{"formula": "B2AsN", "sg": "P-4m2", "case": "biaxial ε∥ = +1%, (001) plane", "xc": "PBEsol", "remark": "without LO-TO splitting", "highest phonon wavenumber at q = 0 (without LO–TO splitting) [cm^-1]": 829}